{"compound": "α-cadmium diphosphide", "method": "r2SCAN with spin-orbit coupling", "VBM spin splitting (r2SCAN) [meV]": 0.000, "CBM spin splitting (r2SCAN) [meV]": 11, "ΔE_valley (VBM, r2SCAN) [meV]": 0.000}
{"compound": "Sr3MgPbSn", "space_group": "Pmc21", "method": "r2SCAN with spin-orbit coupling", "VBM spin splitting (r2SCAN) [meV]": 70, "r2SCAN Rashba coefficient αR at the valence band maximum [eV Å]": 1.78, "r2SCAN share of the spin texture along one axis near the VBM [%]": 89, "CBM spin splitting (r2SCAN) [meV]": 87, "Rashba parameter at the conduction band minimum (r2SCAN) [eV Å]": 2.47}